First-principles data

ZnTe(110) surface, 8.6 Å thick by PBEsol => mean distance to the nearest neighbour 2.588 Å, distance between the film's outermost nuclei 6.906 Å, shortest distance between two atoms 2.580 Å
orthorhombic CoNiGeSi(110) surface (space group Pmm2, no. 25), 8.9 Å thick by r²SCAN => mean distance to the nearest neighbour 2.321 Å, distance between the film's outermost nuclei 6.852 Å, shortest distance between two atoms 2.223 Å
monoclinic Hf3CN2(100) surface (space group C2/m, no. 12), 9.7 Å thick by PBE => mean distance to the nearest neighbour 2.211 Å, distance between the film's outermost nuclei 7.974 Å, shortest distance between two atoms 2.172 Å
hexagonal WSTe (space group P63mc, no. 186), freestanding sheet, thickness of 4 layers by PBE+D3(BJ) => mean distance to the nearest neighbour 2.521 Å, height between the outermost atoms 22.75 Å, mean spacing of the layers 6.447 Å
ZrTiO4 (space group P21/m), (010) surface, 7.7 Å film by PBEsol => mean distance to the nearest neighbour 1.859 Å, distance between the film's outermost nuclei 6.224 Å, shortest distance between two atoms 1.797 Å
tetragonal Ti4NbRu5(101) surface (space group P4/m, no. 83), 5.6 Å thick by PBEsol => mean distance to the nearest neighbour 2.475 Å, distance between the film's outermost nuclei 4.642 Å, shortest distance between two atoms 2.417 Å
CrB4 (space group Immm), (110) surface, 9.7 Å film by PBEsol (remark: doubtful) => mean distance to the nearest neighbour 1.775 Å, distance between the film's outermost nuclei 7.993 Å, shortest distance between two atoms 1.641 Å
hexagonal ZrSe2 (space group P63/mmc, no. 194), freestanding sheet, 1-layer slab by PBE+D3(BJ) => mean distance to the nearest neighbour 2.711 Å, height between the outermost atoms 3.389 Å, lattice constant a 3.665 Å